Simulation summary

When (0001) cleavage through a layer of substitutional Co on Ru sites in ruthenium metal (Ru) (space group P6<sub>3</sub>/mmc, hexagonal) (15.79 Co per nm² or 1 per primitive cell of the plane, neutral cell, cut between atomic planes 2.13 Å apart) is calculated with r2SCAN (remark: not checked against measurements), the change in rigid work of separation per Co atom relative to the pure crystal is -0.39 eV, the σ<sub>max</sub> of the rigid traction–separation curve is 32.6 GPa and the relative change in maximum cleavage stress compared with the pristine crystal is -15.6 %.